Simulation summary

decomposition of surface-bound MoO2I2 to surface-bound MoO2I and I on Mo(321) with 10.8 coadsorbed O atoms per nm², 1.11 nm² cell; RPBE//rev-vdW-DF2 (remark: the layer rearranges into a higher form than its reference, and a lower one may exist); energy of the transition state relative to the gas-phase reactant -0.76 eV; energy of the transition state less that on the clean surface, both relative to the gas 3.90 eV
CH3OH(a) → CH2OH(a) + H(a) on Ru(0001) precovered with 0.6 p-cymene/nm², 1.59 nm² cell, cymene: p-cymene; RPBE//rev-vdW-DF2 (remark: any barrier to entering the layer is left out); energy of the transition state relative to the gas-phase reactant 0.87 eV